reduced-density amorphous InGaZnO₄ (ρ = 4.75 g cm⁻³), Zn atom (bonded to 3 O; 2.40 Å from the defect) at an O vacancy holding two H (charge +2; as one H on metal and a hydroxyl; the missing O was bonded to 2 In and 1 Ga; nearest metals Ga at 1.7 Å, In at 2.0 Å, In at 2.3 Å, In at 3.6 Å and Zn at 4.6 Å) by r2SCAN (remark: such values missed their lab check; a learned potential made the glass) → ⁶⁷Zn quadrupolar coupling constant C_Q 53.6 MHz, asymmetry ηQ of the quadrupole coupling tensor 0.26